Calculated properties

At the r²SCAN ΔSCF on r²SCAN+rVV10 geometries level, a surface O atom (bonded to H and Hf, and to Hf of the adsorbate; accepting an H bond from O, donating an H bond to O; 2.5 Å below the adsorbate-free surface's top heavy atom; one of 2 alike) beside the adsorbed product of the step O-H* + O-Hf(NMe2)3* → (O)2Hf(NMe2)2* + HNMe2 (earlier: Hf(NMe2)4 binds at O-H and loses NMe2 as HNMe2) on OH-terminated amorphous HfO2 (6.7 OH nm⁻²) (surface concentration Γ = 0.84 nm⁻²) (remark: its lab check passed, but had no case like this; one small patch, and a learned potential made the glass; the product may have lower forms) shows a core-level O 1s binding energy (from the vacuum level of the adsorbate-free surface, calibrated to one measured line) of 535.91 eV, a core-level O 1s binding-energy shift (relative to the substrate's own line) of 1.57 eV, an initial-state part of the O 1s shift (relative to the substrate's own line) of 0.76 eV and a final-state (screening) part of the O 1s shift (relative to the substrate's own line) of 0.81 eV.
According to hybrid DFT (HSE06), the Ta interstitial in AlInP2 [P-4m2] (remark: a lower state may be missing; this method missed its lab check on levels) has a zero phonon line (hole capture at charge +1) of 1.15 eV, a relaxation energy (hole capture at charge +1) of 0.16 eV, a mean phonon energy (hole capture at charge +1) of 38 meV, a lower bound on the Huang Rhys factor (hole capture at charge +1) of 4.2, a classical barrier to nonradiative capture (hole capture at charge +1) of 1.52 eV and an emission peak if radiative (hole capture at charge +1) of 0.99 eV.
According to rev-vdW-DF2, the reaction N(CH3)2* → CH3NCH2* + H* on Al-terminated D023-ZrAl3(110) (remark: not checked against measurements) has a reaction energy (each species adsorbed separately) of 0.98 eV.
At the LAK on r²SCAN geometries level, a Zn atom (bonded to 4 O; 3.26 Å from the defect) at an O vacancy (charge 0; the missing O was bonded to 4 Zn; nearest metals Zn at 1.5 Å, Zn at 1.8 Å, Zn at 1.9 Å, Zn at 2.5 Å and Zn at 3.3 Å) in gallium zinc oxide (amorphous, 1 Ga per 5 Zn) (remark: such values missed their lab check; a learned potential made the glass) shows a quadrupole coupling C_Q of ⁶⁷Zn of -21.4 MHz.
At the PBEsol on HSE06 geometries level, a substitutional Au dopant complexed with the Na interstitial in silicon-I (charge -1, spin 1/2, about C1 symmetry, nucleus: Si with 4 Si at 2.36 to 2.37 Å, 3.84 Å from the atom with the most spin) (remark: the isotropic part lacks core polarization) shows an isotropic ²⁹Si hyperfine coupling a of -26.9 MHz and an axial ²⁹Si hyperfine coupling b (A∥ = a + 2b) of -3.90 MHz.
According to r²SCAN+rVV10, GaMe3 adsorbed on bare zinc-blende ZnS(110) (associative (non-dissociative) adsorption at 0.82 nm⁻²) has a deformation energy of the surface of 0.17 eV, a deformation energy of the adsorbate of 0.24 eV, an interaction energy of the deformed adsorbate and surface of -1.42 eV and a nonlocal dispersion term of the adsorption energy of -0.37 eV.
According to r²SCAN+rVV10 with HSE06 band edges, the Ni interstitial in stibnite (antimony sulfide) (dopant-favourable growth limit, μ_Ni − μ_Ni(elemental) = -0.58 eV) (remark: a lower state may be missing; not checked against measurements) has a formation energy with Fermi level at valence band top (charge +4) of -0.90 eV, a formation energy with Fermi level at valence band top (charge +3) of -0.97 eV, a formation energy with Fermi level at valence band top (charge +1) of 0.02 eV, a formation energy with Fermi level at valence band top (charge 0) of 0.96 eV, a formation energy with Fermi level at valence band top (charge -1) of 2.53 eV and a formation energy with Fermi level at valence band top (charge -2) of 3.53 eV.
According to harmonic transition-state theory on rev-vdW-DF2, SiCl2CH3* → CH3* + SiCl2* on the Ni/Si-terminated NiSi(010) surface (b < a < c) (remark: this method missed its lab check on barriers) has a log10 of the forward rate constant in s⁻¹ (200 °C) of 2.0, a log10 of the forward rate constant in s⁻¹ (300 °C) of 3.9, a log10 of the forward rate constant in s⁻¹ (400 °C) of 5.2 and a log10 of the backward rate constant in s⁻¹ (300 °C, per site at unit coverages) of -0.4.
According to hybrid DFT (HSE06), P on the O site in tetragonal perovskite PTO (substitutional on Wyckoff letter c (multiplicity 2), titanium coordination number 2, mean neighbour distance 1.97 Å) (remark: the host's gap is unsure; not checked against measurements) has a transition level above valence band (+5/-1) of 1.81 eV and a transition level below conduction band (+5/-1) of 1.30 eV.
At the binary-encounter-Bethe (BEB) theory on G0W0 levels//ωB97X-D3(BJ) level, gaseous SF5Cl (name: chloropentafluorosulfur) (remark: not checked against measurements) shows a total electron-impact ionization cross section at 15 eV of 0.284 Å², a total electron-impact ionization cross section at 20 eV of 1.68 Å², a total electron-impact ionization cross section at 30 eV of 5.05 Å², a total electron-impact ionization cross section at 50 eV of 8.85 Å², a total electron-impact ionization cross section at 70 eV of 10.4 Å² and a total electron-impact ionization cross section at 100 eV of 11.1 Å².
At the hybrid DFT (HSE06) level, a substitutional Al dopant complexed with a substitutional B dopant in carbon [Fd-3m] (charge -1, spin 1/2, about C3v symmetry, nucleus: C with 4 C at 1.52 to 1.54 Å, 3.68 Å from the atom with the most spin, mean of 3 alike) shows a principal ¹³C hyperfine value (smallest in size) of 11.7 MHz, a principal ¹³C hyperfine value (middle in size) of 11.9 MHz, a principal ¹³C hyperfine value (largest in size) of 17.1 MHz and a core-polarization part of the isotropic ¹³C hyperfine coupling of -1.34 MHz.
According to r²SCAN ΔSCF on r²SCAN+rVV10 geometries, an N atom (bonded to 2 C and Si, and to Si of the surface) of intact adsorbed SiH(NMe2)3 on dehydrated amorphous SiO2 with strained, exposed Si sites and 1.4 free OH/nm² (surface concentration Γ = 0.69 nm⁻²) (remark: its lab check passed, but had no case like this; one small patch, and a learned potential made the glass; the surface is metastable, as it has a lower form; at best metastable, as a reacted form is lower) has a core-level N 1s binding energy (from the vacuum level of the adsorbate-free surface, calibrated to one measured line) of 406.21 eV.
According to RPBE-D3//r²SCAN+rVV10, RuO4 on mono-H-terminated Ge(100)-(2×1), both dimer atoms carrying one H each (coverage 0.78 per nm², reacted: split into GeRuO3H (with GeH from the surface, on Ge) and O (on Ge), 1 Ru-O bond opened) (remark: not checked against measurements; other products may be lower) has a reactive adsorption energy from the gas (negative if exothermic) of -2.92 eV.
At the r²SCAN+rVV10 level, adsorbed O3 on bare Ni(100) (associative (non-dissociative) adsorption at 1.04 nm⁻²) (remark: at best metastable, as a reacted form is lower in r2SCAN+rVV10) shows a deformation energy of the surface of 0.18 eV, a deformation energy of the adsorbate of 1.41 eV, an interaction energy of the deformed adsorbate and surface of -6.27 eV, a nonlocal dispersion term of the adsorption energy of -0.24 eV, a zero-point energy change on adsorption of 0.03 eV and a highest harmonic wavenumber of the adsorbate of 781 cm-1.
At the PW6B95-D3(BJ)//ωB97X-D3(BJ) level, the reaction of Hf(CH3O)2(OH)2 with H2O to form Hf(CH3O)(OH)3 and CH3OH in the gas phase (remark: the same calculation in ωB97M-V missed its lab check on transition metals' reaction enthalpies) shows a reaction enthalpy at 298 K of 9.5 kJ/mol.
According to PBEsol ΔSCF on r²SCAN+rVV10 geometries, a Si atom (bonded to 2 N and 2 C) of intact adsorbed SiMe2(NMe2)2 on wurtzite ZnO(10-10) fluorinated to 11.9 F/nm² (surface concentration Γ = 0.75 nm⁻²) (remark: its lab check passed, but had no case like this; the surface is metastable, as it has a lower form; a bond of the surface opens) has a core-level Si 2p3/2 binding energy (from the vacuum level of the adsorbate-free surface, calibrated to one measured line) of 107.56 eV.
At the PBEsol on HSE06 geometries level, Tc on the Ti site in rutile (titanium dioxide) (charge +1, spin 1, about C2 symmetry, nucleus: Ti with 6 O at 1.88 to 2.03 Å, 3.01 Å from the atom with the most spin, mean of 2 alike) (remark: hardly checked against measurements for such a metal) shows an isotropic ⁴⁷Ti hyperfine coupling a of -5.40 MHz and an axial ⁴⁷Ti hyperfine coupling b (A∥ = a + 2b) of -0.40 MHz.
At the optB88-vdW//rev-vdW-DF2 level, HCHO(ads) → CH2(ads) + O(ads) on Ir(111) with 1.9 nm⁻² of preadsorbed hexafluoroacetylacetonate (1.61 nm² cell, hfac: hexafluoroacetylacetonate) (remark: the same calculation in rev-vdW-DF2 missed its lab check on clean surfaces' barriers; any barrier to entering the layer is left out) shows an energy of the transition state relative to the gas-phase reactant of 0.16 eV.
According to DFT (r2SCAN), an O atom (bonded to 3 In and 1 Zn; 2.77 Å from the defect) at an O vacancy (charge +2; the missing O was bonded to 3 In; nearest metals In at 2.3 Å, In at 2.7 Å, In at 2.8 Å, Zn at 2.9 Å and Zn at 3.0 Å) in amorphous In-Zn oxide (In:Zn = 2:1) (remark: such values missed their lab check; a learned potential made the glass; includes a lasting rearrangement of the glass) has a quadrupole coupling C_Q of ¹⁷O of 1.77 MHz and a field-gradient asymmetry η of 0.86.
According to DFT (r2SCAN), an O atom (bonded to 1 In and 2 Ga; 3.91 Å from the defect) at an O vacancy (charge +2; the missing O was bonded to 3 Ga; nearest metals Ga at 2.1 Å, Ga at 2.3 Å, Ga at 2.7 Å, Ga at 2.7 Å and Ga at 3.8 Å) in amorphous In-Ga oxide (In:Ga = 1:5) (remark: such values missed their lab check; a learned potential made the glass) has a quadrupole coupling C_Q of ¹⁷O of 5.38 MHz and a field-gradient asymmetry η of 0.52.
At the rev-vdW-DF2//r²SCAN+rVV10 level, the etch step *NH2 + *NH → *N + NH3(g) (NH3 forming from NH2 and a neighbouring NH; once the site has reacted with 3 HBr) on bare TiN(100) (1.16 nm² cell) (remark: not checked against measurements; a higher saddle may lie on the way; the initial surface may have a lower form; the reference surface relaxed to a lower form; the saddle covers only a later part of the step) shows an activation barrier of 0.46 eV.
According to HSE06-D3(BJ), the band of the antisymmetric N-H stretch of hydrogen-bonded NH2 bonded to Si (one mode per cell) at the reacting site after the step N-H* + SiMe3(NMe2) → N-SiMe3* + HNMe2 on β-Si3N4(10-10) with surface densities of 4.5 nm⁻² for NH2 and 4.5 nm⁻² for NH (cell covering 1.3 square nanometres) (remark: the product may have lower forms) has a mean length of the stretching bonds of 1.011 Å.
At the DFT (r2SCAN) level, F on the O site complexed with the H interstitial in rock-salt magnesium oxide (charge 0, C3v symmetry, atom: the defect's H, with 3 Mg and 1 F as neighbours) shows an on-site force constant (stiffest axis, with all other atoms held) of 9.57 eV/Å², an on-site force constant (middle axis, with all other atoms held) of 9.54 eV/Å², an on-site force constant (softest axis, with all other atoms held) of 6.79 eV/Å² and a harmonic zero-point energy with H less that with D of 82 meV.
According to harmonic transition-state theory on RPBE//rev-vdW-DF2, the reaction Mo(PF3)6* → Mo(PF3)5* + PF3* on Mo(110) precovered with 6.8 NH per nm² (1.75 nm² cell) (remark: only an estimate, as no saddle converged; may be too fast, as any rise to the separated fragments isn't counted; the reactant is unbound in this method, so this means little) has a log10 of the forward rate constant in s⁻¹ (200 °C) of -5.7, a log10 of the forward rate constant in s⁻¹ (300 °C) of -2.5 and a log10 of the forward rate constant in s⁻¹ (400 °C) of -0.2.
At the r²SCAN on r²SCAN+rVV10 geometries level, an N atom (bonded to 2 C and Zr; N-C 1.45 Å, N-Zr 2.08 Å) of intact adsorbed Zr(NMe2)4 on uncovered (111) face of copper (surface concentration Γ = 0.67 nm⁻²) shows a Bader charge of N (ground state) of -1.27 e.
According to DD-PBE0 on HSE06 geometries, C on the Al site complexed with Zn on the Al site in alpha-aluminum oxide (charge +2, spin 1, about C1 symmetry, nucleus: Zn with 5 O at 1.92 to 2.12 Å, part of the defect, 1.96 Å from the atom with the most spin) (remark: the sign means little, as η is near 1) has a quadrupole coupling eQVzz/h of ⁶⁷Zn of -16.7 MHz.
According to r²SCAN+rVV10 on r²SCAN geometries, the Y interstitial defect in hydrogenated amorphous silicon nitride with excess Si (SiN:H, 13 at.% H) (q = +3, EF = Eg/2 above the VBM, average of the lowest-energy sites of all cells) (remark: not checked against measurements; the glass is a bond-switching model) has a solution energy (against bulk Y) of 0.96 eV and a solution energy (against a free Y atom) of -3.37 eV.
According to LAK on r²SCAN geometries, a Zn atom (with a share of the trapped electrons; neighbours O at 1.90, 2.10 and 2.15 Å; nearest metal Zn at 2.37 Å; 1.97 Å from the defect) at an O vacancy holding one H (charge -1; as H on metal; the missing O was bonded to 4 Zn; nearest metals Zn at 1.8 Å, Zn at 1.8 Å, Zn at 2.0 Å, Zn at 2.2 Å and Ga at 3.1 Å) in amorphous Ga-Zn oxide (Ga:Zn = 1:2) (remark: such values missed their lab check; a learned potential made the glass; it may ionize in a larger cell; metals trap two of the electrons, and in HSE06 such forms are almost never as stable as charge +1) has a quadrupole coupling C_Q of ⁶⁷Zn of -31.6 MHz and a field-gradient asymmetry η of 0.33.
At the binary-encounter-Bethe (BEB) theory on G0W0 levels//ωB97X-D3(BJ) level, gaseous GeF4(NHMe2) (name: (dimethylamine)tetrafluorogermanium) (remark: not checked against measurements) shows a total electron-impact ionization cross section at 15 eV of 0.261 Å², a total electron-impact ionization cross section at 20 eV of 2.75 Å², a total electron-impact ionization cross section at 30 eV of 7.60 Å², a total electron-impact ionization cross section at 50 eV of 12.6 Å², a total electron-impact ionization cross section at 70 eV of 14.4 Å² and a total electron-impact ionization cross section at 100 eV of 15.0 Å².
At the CCSD(T) with measured sublimation enthalpies level, the reaction 1/2 [RuCl2(CO)3]2(g) + 2/3 AlH3(N(CH3)3)(g) → Ru(s) + 2/3 AlCl3(g) + 2/3 N(CH3)3(g) + 3 CO(g) + H2(g) shows a reaction enthalpy at 298 K of 0.08 eV.
According to RPBE//rev-vdW-DF2, the reaction Ta(CH3)(NH)Cl* → Ta(CH3)(NH)* + Cl* on N-terminated ε-TaN(10-11) (remark: this method puts whole depositions too far uphill) has a reaction energy (each species adsorbed separately) of 0.17 eV.
According to DFT (r2SCAN), an In atom (with a share of the trapped electrons; neighbours O at 2.10, 2.16, 2.18 and 2.20 Å; nearest metal Zn at 3.10 Å; 1.94 Å from the defect) at an O vacancy (charge 0; the missing O was bonded to 3 In and 1 Zn; nearest metals Zn at 1.9 Å, In at 1.9 Å, In at 2.1 Å, In at 2.3 Å and Ga at 3.3 Å) in amorphous In-Ga-Zn oxide (In:Ga:Zn = 2:1:3) (remark: such values missed their lab check, which had only other elements; a learned potential made the glass) has a quadrupole coupling C_Q of ¹¹⁵In of -137 MHz and a field-gradient asymmetry η of 0.78.